Computed values

Calculations on TaNbN (P4/nmm) with HISS+SOC yield a mean atomic volume of 12.9 Å³ per atom.